Simulation summary

Crystal, System, Method, Remark, Result
a-ZrSiO4, "one H2O molecule, at one cell's bottleneck, in a ring of 4 Zr, 3 Si and 7 O atoms, centred 1.6 Å from the nearest atom of the undisturbed glass, closest contact H to O 1.71 Å", r²SCAN+rVV10, "not checked against measurements; a learned potential made the glass; for the intact gas, which may also react with the glass", "activation energy for permeation, from the gas phase to the top of the easiest path through the glass 0.47 eV; diffusion barrier (highest point on the lowest-barrier path through the glass, relative to the lowest-energy site) 1.80 eV; zero-point contribution to the permeation barrier 0.12 eV"
"amorphous SiO2 of ordinary density, built by bond switching", "one Xe atom, at one cell's bottleneck, in a ring of 10 Si and 10 O atoms, centred 2.56 Å from the nearest atom of the undisturbed glass, closest contact Xe to O 2.92 Å", r²SCAN on r²SCAN+rVV10 geometries, not checked against measurements; the glass is a bond-switching model, "activation energy for permeation, from the gas phase to the top of the easiest path through the glass 1.67 eV; diffusion barrier (highest point on the lowest-barrier path through the glass, relative to the lowest-energy site) 1.59 eV"
amorphous LaAlO3, "one N2 molecule, at one cell's bottleneck, in a ring of 2 Al, 2 La and 4 O atoms, centred 1.54 Å from the nearest atom of the undisturbed glass, closest contact N to O 2.32 Å", PBE0-D3(BJ) on r²SCAN+rVV10 geometries, not checked against measurements; a learned potential made the glass; bonds of the glass change; a lower path may be missing, "activation energy for permeation, from the gas phase to the top of the easiest path through the glass 3.22 eV; diffusion barrier (highest point on the lowest-barrier path through the glass, relative to the lowest-energy site) 2.60 eV"
a-CaMgSi2O6, "one H2 molecule, at one cell's bottleneck, in a ring of 4 Ca, 1 Mg, 1 Si and 6 O atoms, centred 1.93 Å from the nearest atom of the undisturbed glass, closest contact H to O 2.01 Å", r²SCAN+rVV10, not checked against measurements; a learned potential made the glass, "activation energy for permeation, from the gas phase to the top of the easiest path through the glass 0.79 eV; diffusion barrier (highest point on the lowest-barrier path through the glass, relative to the lowest-energy site) 0.84 eV; zero-point contribution to the permeation barrier 0.19 eV"
Si28B24N54C8H10 model of amorphous SiBCN with 8 at.% hydrogen, "one NO molecule, at one cell's bottleneck, in a ring of 2 Si, 5 B, 2 C and 5 N atoms, centred 1.23 Å from the nearest atom of the undisturbed glass, closest contact O to H 1.81 Å", rev-vdW-DF2 on r²SCAN+rVV10 geometries, "not checked against measurements; the glass is a bond-switching model; the search can miss sites where the gas takes an electron or reacts; for the intact gas, which may also react with the glass", "activation energy for permeation, from the gas phase to the top of the easiest path through the glass 1.47 eV; diffusion barrier (highest point on the lowest-barrier path through the glass, relative to the lowest-energy site) 1.90 eV"
a-La2Si2O7, "one N2 molecule, at one cell's bottleneck, in a ring of 4 La, 1 Si and 5 O atoms, centred 0.95 Å from the nearest atom of the undisturbed glass, closest contact N to O 2.40 Å", r²SCAN+rVV10, not checked against measurements; a learned potential made the glass; bonds of the glass change; a lower path may be missing, "activation energy for permeation, from the gas phase to the top of the easiest path through the glass 2.34 eV; diffusion barrier (highest point on the lowest-barrier path through the glass, relative to the lowest-energy site) 1.84 eV; zero-point contribution to the permeation barrier 0.06 eV"
a-Sc2O3, "one He atom, at one cell's bottleneck, in a ring of 4 Sc and 4 O atoms, centred 1.51 Å from the nearest atom of the undisturbed glass, closest contact He to Sc 2.15 Å", rev-vdW-DF2 on r²SCAN+rVV10 geometries, not checked against measurements; a learned potential made the glass; bonds of the glass change; a lower path may be missing, "activation energy for permeation, from the gas phase to the top of the easiest path through the glass 1.87 eV; diffusion barrier (highest point on the lowest-barrier path through the glass, relative to the lowest-energy site) 1.58 eV"
amorphous SnO2, "one triplet O2 molecule, at one cell's bottleneck, in a ring of 5 Sn and 5 O atoms, centred 1.66 Å from the nearest atom of the undisturbed glass, closest contact O to O 2.20 Å", PBE0-D3(BJ) on r²SCAN+rVV10 geometries, "not checked against measurements; a learned potential made the glass; bonds of the glass change; the search can miss sites where the gas takes an electron or reacts; one of the path's saddles is unconfirmed, so the barrier may be too low", "activation energy for permeation, from the gas phase to the top of the easiest path through the glass 3.92 eV; diffusion barrier (highest point on the lowest-barrier path through the glass, relative to the lowest-energy site) 3.93 eV"